Simulation summary

HSE06 hybrid DFT run on thortveitite-type indium germanate(110) slab (C2/m, no. 12), 5.3 Å thin film finished: ionization potential = 8.66 eV
DFT (PBE) run on ScInSi2O7 (C2), Cd substituting for In, 1 in 4 finished: calculated widest band gap in the vicinity of the Fermi level = 3.466 eV, calculated energy gap between occupied and unoccupied states = 0.000 eV
MACE-MPA-0+D3(BJ) (machine-learned potential) run on GaAl₂As₃ (Imm2, no. 44) finished: volume per atom = 22.8 Å^3/atom
DFT (PBEsol) run on Pd (Fm-3m) finished: lattice parameter a = 3.873 Å, density ρ = 12.17 g cm⁻³, mean NN distance = 2.739 Å, average distance between Pd and its 12 nearest neighbours = 2.739 Å [observed: a = 3.89 Å (fcc, 298 K), density 12 g/cm³ (near STP)]
HSEsol run on 4H-silicon carbide(10-10) slab, 5.4 Å thick hydrogen-passivated film finished: electron affinity = 1.59 eV
DFT-LDA run on TiMoS₄ (P-6m2, no. 187), Se(S) defect (next to 3 Mo), substitution level 1/16 finished: near-Fermi-level density of states (DOS, window half-width ≈ 0.4 eV) = 0.251 states/eV per atom
DFT (PBE) run on Cd₆S₃TeSe₂ (P31m, no. 157) finished: polycrystalline longitudinal elastic wave velocity vl = 3.620 km s⁻¹, transverse elastic wave velocity in the polycrystal = 1.737 km s⁻¹, elastic Debye temperature θD = 189.6 K
DFT (PBEsol) run on IrAgTe₄ (P2₁/c, no. 14) finished: E_form = -0.18 eV per atom